{"compound": "In3GaBP2As3", "space_group": "C2", "method": "SG4", "remark": "doubtful: it includes the strain energy of another functional's geometry", "formation energy [eV/atom]": -0.03}
{"compound": "HfTiSnS₆", "space_group": "P3m1, no. 156", "system": "neutral Hf vacancy (VHf), 36 atoms/cell", "method": "r2SCAN+D3(BJ)-ATM", "remark": "doubtful: the moment doesn't fit the electron count, so bands are partly filled on this k-mesh", "net spin moment of the cell [μB]": 3.778, "largest spin moment on one atom [μB]": 0.553}